Ge4SSeSn2Te4 (Pm) | RPBE (remark: doubtful: it includes the strain energy of another functional's geometry) | alloy formation enthalpy from the P3m1 parent compounds SnGe2SeTe2 and SnGe2STe2 0.307 meV atom⁻¹